DFT results

According to HSE06 hybrid DFT, amorphous SiSrYOxNy (Si:Sr:Y = 58:28:14, O:N = 64:36) (remark: a learned potential made the glass) has a calculated Eg including tail states of 4.20 eV.
At the HSE06 hybrid DFT level, amorphous Si39Y39Ta22 oxynitride with 23% N (remark: a learned potential made the glass) shows a calculated Eg including tail states of 4.04 eV.
At the HSE06 hybrid DFT level, amorphous Si0.94La0.06O1.97 (remark: a learned potential made the glass) shows a calculated Eg including tail states of 6.17 eV.
At the HSE06 hybrid DFT level, amorphous Si51Al31Y18 oxynitride with 15% N (remark: a learned potential made the glass) shows a calculated Eg including tail states of 4.89 eV.
According to r2SCAN meta-GGA, amorphous Si94Ti6 oxynitride with 37% N (remark: a learned potential made the glass) has a calculated Eg including tail states of 1.82 eV.
At the HSE06 hybrid DFT level, amorphous SrSiOxNy (Sr:Si = 57:43, O:N = 75:25) (remark: a learned potential made the glass) shows a calculated Eg including tail states of 3.58 eV.
At the r2SCAN meta-GGA level, amorphous SiAlOxNy (Si:Al = 60:40, O:N = 60:40) (remark: a learned potential made the glass) shows a calculated Eg including tail states of 3.67 eV.
At the HSE06 hybrid DFT level, amorphous SiAlOxNy (Si:Al = 94:6, O:N = 91:9) (remark: a learned potential made the glass) shows a calculated Eg including tail states of 5.14 eV.
According to HSE06 hybrid DFT, amorphous Si0.56Al0.28La0.16O1.78 (remark: a learned potential made the glass) has a calculated Eg including tail states of 5.75 eV.
At the r2SCAN meta-GGA level, amorphous Si58Al28Sr14 oxynitride with 13% N (remark: a learned potential made the glass) shows a calculated Eg including tail states of 4.12 eV.
At the HSE06 hybrid DFT level, amorphous La50Al38Si7Ti5 oxide (remark: a learned potential made the glass) shows a calculated Eg including tail states of 5.02 eV.
According to HSE06 hybrid DFT, amorphous SiScAlOxNy (Si:Sc:Al = 57:29:14, O:N = 79:21) (remark: a learned potential made the glass) has a calculated Eg including tail states of 4.73 eV.
At the r2SCAN meta-GGA level, amorphous Si0.92Sr0.08O1.92 (remark: a learned potential made the glass) shows a calculated Eg including tail states of 4.60 eV.
According to HSE06 hybrid DFT, amorphous Si0.54Mg0.46O1.54 (remark: a learned potential made the glass) has a calculated Eg including tail states of 5.55 eV.
According to HSE06 hybrid DFT, amorphous Si93Y7 oxynitride with 27% N (remark: a learned potential made the glass) has a calculated Eg including tail states of 4.78 eV.
At the HSE06 hybrid DFT level, amorphous Si0.7Sr0.3O1.7 (remark: a learned potential made the glass) shows a calculated Eg including tail states of 5.10 eV.
According to HSE06 hybrid DFT, amorphous Si0.71Y0.29O1.855 (remark: a learned potential made the glass) has a calculated Eg including tail states of 5.81 eV.
According to HSE06 hybrid DFT, amorphous AlSiOxNy (Al:Si = 51:49, O:N = 75:25) (remark: a learned potential made the glass) has a calculated Eg including tail states of 4.53 eV.
According to HSE06 hybrid DFT, amorphous La47Si47Ta6 oxide (remark: a learned potential made the glass) has a calculated Eg including tail states of 5.56 eV.
According to HSE06 hybrid DFT, amorphous La45Si40Al15 oxynitride with 37% N (remark: a learned potential made the glass) has a calculated Eg including tail states of 3.99 eV.
According to HSE06 hybrid DFT, amorphous Al0.55Sr0.31Si0.14O1.415 (remark: a learned potential made the glass) has a calculated Eg including tail states of 4.89 eV.
At the HSE06 hybrid DFT level, amorphous Al0.5Mg0.26Si0.24O1.49 (remark: a learned potential made the glass) shows a calculated Eg including tail states of 5.30 eV.
According to HSE06 hybrid DFT, amorphous Mg0.595Si0.405O1.405 (remark: a learned potential made the glass) has a calculated Eg including tail states of 5.34 eV.
According to HSE06 hybrid DFT, amorphous Al50Mg36Si14 oxide (remark: a learned potential made the glass) has a calculated Eg including tail states of 5.05 eV.